| crystal | space group | case | functional | remark | substitution energy E_sub [eV] |
|---|---|---|---|---|---|
| 3C-SiC | F-43m, #216 | B substituting for C (B_C), 1-in-16 replacement | SevenNet-l3i5 (machine-learned potential) | - | 1.63 |
| ZnCdSe2 | P-4m2, #115 | Mg substituting for Zn (Mg_Zn), 1-in-8 replacement | DFT-LDA | doubtful: it includes the strain energy of another functional's geometry | -0.98 |
| WTiSi4 | F222, #22 | Hf substituting for Ti (Hf_Ti), 1-in-6 replacement | AM05 | doubtful: it includes the strain energy of another functional's geometry | 0.54 |
| HgK4P2 | R-3m, #166 | Ba substituting for K (Ba_K) (10-fold site), 1-in-16 replacement | PBE+D3 | doubtful | -0.45 |
| AuSbTe2 | R3m, #160 | Pb substituting for Au (Pb_Au), 1-in-7 replacement | DFT-LDA | doubtful: it includes the strain energy of another functional's geometry | -0.35 |
| GeSiC2 | R3m, #160 | Ga substituting for Si (Ga_Si), 1-in-7 replacement | DFT (PBE) | - | 0.69 |
| ZnCdO2 | R3m, #160 | N substituting for O (N_O) (next to 3 Cd and 1 Zn), 1-in-14 replacement | MACE-MPA-0 (machine-learned potential) | - | 4.34 |
| MoNbSe4 | P-6m2 | W substituting for Mo, 1 in 4 | PBE+D3(BJ) | - | 0.36 |
| WGeSi | C2/m, #12 | Sb substituting for Ge (Sb_Ge), 1-in-12 replacement | DFT (PBEsol) | - | 1.48 |
| Zn3MgO4 | Pm, #6 | Cu substituting for Zn (Cu_Zn) (site 2 of 6), 1-in-12 replacement | DFT (PBE) | doubtful: it includes the strain energy of another functional's geometry | 2.18 |
| CsCl-type AgMg | - | In substituting for Mg (In_Mg), 1-in-16 replacement | PET-MAD-S 1.6 (machine-learned potential) | - | 0.21 |
| AlGaIn2O6 | Cm, #8 | Zn substituting for In (Zn_In) (4-fold site), 1-in-6 replacement | MACE-MPA-0+D3(BJ) (machine-learned potential) | - | 0.68 |
| Cu3Au-type CdPt3 | - | Pb substituting for Cd (Pb_Cd), 1-in-8 replacement | optB88-vdW | doubtful: it includes the strain energy of another functional's geometry | 0.93 |
| WTaSe2Te2 | P-6m2, #187 | vanadium substituting for W, 1-in-4 replacement | rev-vdW-DF2 | - | -0.52 |
| Zn6S5Se | P3m1, #156 | As substituting for S (As_S) (site 3 of 5), 1-in-20 replacement | SevenNet-0 (machine-learned potential) | - | 1.94 |
| SiSn | P1 | P substituting for Si (site 4 of 4), 1 in 16 | DFT-LDA | - | 0.21 |
| Mo2SSe3 | P3m1 | As substituting for Se (site 2 of 3), 1 in 12 | rev-vdW-DF2 | - | 1.33 |